DFT results

* Ca7CoNb8F48 [P-1]: r²SCAN enthalpy of formation -3.53 eV/atom
* Na2Mn2S3 [C2/c]: r2SCAN+rVV10 enthalpy of formation -1.24 eV/atom
* NaBi3O4Br2 [Amm2]: r²SCAN enthalpy of formation -1.43 eV/atom
* I₂Se₂V [C2/m, No. 12]: r2SCAN+D4 enthalpy of formation -0.51 eV/atom
* W2B [I4/mcm]: r²SCAN enthalpy of formation -0.27 eV/atom [measured: formation enthalpy = -87 kJ/mol (single crystal)]
* PbPdY [F4̄3m, No. 216]: r²SCAN enthalpy of formation -0.79 eV/atom
* As2TeSe2 [C2/m]: r²SCAN enthalpy of formation -0.09 eV/atom
* C₁₆O₄₈SnTi₇ [P1̄, No. 2]: r2SCANh enthalpy of formation -1.92 eV/atom
* TiMnFe4 [P-3m1]: r²SCAN enthalpy of formation -0.03 eV/atom
* Al₂Ba₆O₁₀ [I4/m, No. 87]: r2SCAN+rVV10 enthalpy of formation -2.91 eV/atom
* Cd₂HgMgSe₄ [I4̄2m, No. 121]: r2SCAN+rVV10 enthalpy of formation -0.78 eV/atom
* AgBi2S3Cl [P21/m]: r2SCAN+rVV10 enthalpy of formation -0.56 eV/atom
* Ba₆IrO₂ [C2/c, No. 15]: r²SCAN enthalpy of formation -1.29 eV/atom
* MoPt₃ [Pm3̄m, No. 221]: r²SCAN enthalpy of formation -0.17 eV/atom
* Ag2CdGeTeSe3 [Cm]: r2SCAN+rVV10 enthalpy of formation -0.29 eV/atom
* Hf₈Mg₁₅O₃₂Pd [P1, No. 1]: r²SCAN enthalpy of formation -3.13 eV/atom
* NdO₃V [Pnma, No. 62]: r²SCAN enthalpy of formation -3.26 eV/atom
* Al₂MnRh [P4/mmm, No. 123]: r2SCAN+rVV10 enthalpy of formation -0.70 eV/atom
* Mo₇O₅₆P₁₆Ru [P1̄, No. 2]: r2SCAN+U enthalpy of formation -2.30 eV/atom
* BrNZr [R3̄m, No. 166]: optB86b-vdW enthalpy of formation -1.79 eV/atom
* Pb₂PtZr₆ [P6̄2m, No. 189]: r²SCAN enthalpy of formation -0.52 eV/atom
* BiMg₈O₃₂Sc₁₅ [R3̄m, No. 166], spin-unpolarized: r2SCAN0 enthalpy of formation -3.48 eV/atom
* Li₄Pd₃ [I4/mmm, No. 139]: r²SCAN enthalpy of formation -0.36 eV/atom
* AgCu [P4/nmm, No. 129]: r²SCAN enthalpy of formation 0.04 eV/atom
* O₃₂SiSn₃Sr₂₄ [Pm3̄m, No. 221]: r2SCANh enthalpy of formation -2.80 eV/atom
* C₂SiZr₄ [Cmcm, No. 63]: r²SCAN enthalpy of formation -0.89 eV/atom
* LuO₃V perovskite: r2SCAN+U enthalpy of formation -3.25 eV/atom
* C₂TaV₃ [Imma, No. 74]: r2SCAN+rVV10 enthalpy of formation -0.51 eV/atom
* O₄ThTi [I4₁/a, No. 88]: r2SCAN+rVV10 enthalpy of formation -3.79 eV/atom
* La2TiO5 [Pnma]: HSEsol enthalpy of formation -3.61 eV/atom
* Al₃Fe₄Si [P4/mmm, No. 123], spin-unpolarized: r²SCAN enthalpy of formation -0.16 eV/atom
* Bi₃SeTe₂ [P3̄m1, No. 164]: r2SCAN+rVV10 enthalpy of formation -0.28 eV/atom